ThB4H16 in I422, No. 97; r2SCAN+rVV10; volume 7 Å³/atom
PdFr2Br2Cl2 in I4/mmm, No. 139; r2SCAN+rVV10; largest atomic moment 0.84 μB; magnetisation 0.00 T; lead of parallel spins over the best other order -86 meV per magnetic atom
MnZn4O5 in P3m1, No. 156; r2SCAN+U; magnetic moment 0.0 μB/atom
AuIn2 in P63/mmc; DFT (r2SCAN); formation energy -0.2 eV/atom [experiment: AuIn2 (Fm-3m): formation enthalpy -18 kcal/mol (298.15 K)]
OsTaGe in F-43m, No. 216; DFT (r2SCAN); volume 18 Å³/atom
Sm2CoCrO6 in P21/c; DFT (r2SCAN); density 7.69 g/cm³; energy above competing phases 2 meV/atom
Ir6GdLaB4 in P6/mmm, No. 191; DFT (r2SCAN); magnetic moment 0.6 μB/atom
Mn4CdO5 in I4/m, No. 87, double counting: following, kelvin: 600; PBEsol+DMFT at 600 K; magnetic ions' share of the states at the poorer edge of the gap by DMFT, taken as 0 if there is no gap or a wide band sets it 0.0 %; mean lasting moment of the Mn atoms by DMFT 4.8 μB